Calculations on the reaction Cl* + H* → HCl(g) (recombinative desorption) at the two atoms of one dimer (Si-Cl and Si-H) on otherwise clean Si(001)-2×1 (2.36 nm² cell) with r²SCAN+rVV10 (remark: this method missed its lab check on barriers; no saddle was found) yield an activation barrier of 2.92 eV.
With RPBE//r²SCAN+rVV10, we obtain for the reaction O-MoCl2(OH)2* + H2O → O-MoCl(OH)3* + HCl (co-reactant's ligand exchange; following O-H* + MoCl5 → O-MoCl4* + HCl and then O-MoCl4* + H2O → O-MoCl3(OH)* + HCl and then O-MoCl3(OH)* + H2O → O-MoCl2(OH)2* + HCl; the grafted Mo is bonded to one O of the surface) on hydroxylated α-cristobalite SiO2(101) with 4.9 single silanols per nm² (1.63 nm² surface cell) (remark: r2SCAN+rVV10 missed its lab check on barriers; a lower path may exist; other bonds change too) an activation barrier (from the adsorbed state) of 0.50 eV, a transition-state energy (relative to the separated reactants) of 0.27 eV, a reverse barrier (from an intermediate) of 0.44 eV and an overall barrier (largest rise from any state to a later one, desorption included) of 0.50 eV.